First-principles data

Cd₃Au₄Si (space group I4/mmm)
functional: r2SCAN+rVV10
total magnetic moment per atom: 0.0 Bohr magnetons per atom

P₃NO₉ (space group Cc)
functional: HSE06
total magnetic moment per atom: 0.0 Bohr magnetons per atom

ScZnIn (space group F-43m)
functional: SCAN
total magnetic moment per atom: 0.0 Bohr magnetons per atom

MoN₉ (space group I4/m)
functional: r2SCAN
total magnetic moment per atom: 0.0 Bohr magnetons per atom

WS₄ (space group P4/mcc)
functional: r2SCAN+rVV10
total magnetic moment per atom: 0.0 Bohr magnetons per atom

Bi₂ZnAg₂Cs₂ (space group C2/m)
functional: r2SCAN
total magnetic moment per atom: 0.0 Bohr magnetons per atom

Bi₂Sb (space group R3̄m)
functional: r2SCAN+rVV10
total magnetic moment per atom: 0.0 Bohr magnetons per atom

CoNi5GeTe2 (space group I4mm)
functional: r2SCAN
total magnetic moment per atom: 0.0 Bohr magnetons per atom

W₅SrGe₃ (space group P3̄m1)
functional: r2SCAN
total magnetic moment per atom: 0.0 Bohr magnetons per atom

FeF3 (space group P4332)
functional: r2SCAN+U
total magnetic moment per atom: 0.0 Bohr magnetons per atom

YGeF₇ (space group Pmmn)
functional: r2SCAN+rVV10
total magnetic moment per atom: 0.0 Bohr magnetons per atom

Cs23Ti12O35 (space group P1)
functional: HSE06
remark: the magnetic order is undecided
total magnetic moment per atom: 0.0 Bohr magnetons per atom

wurtzite magnesium sulphide (space group P6₃mc)
functional: r2SCAN
total magnetic moment per atom: 0.0 Bohr magnetons per atom

tantalum(V) oxide (space group I4₁/amd)
functional: r2SCAN+rVV10
total magnetic moment per atom: 0.0 Bohr magnetons per atom

Fe₁₇Cs₁₃O₃₂ (space group I4̄)
functional: r2SCAN+U
total magnetic moment per atom: 0.1 Bohr magnetons per atom

InSbSe (space group Pm)
functional: r2SCAN+rVV10
total magnetic moment per atom: 0.0 Bohr magnetons per atom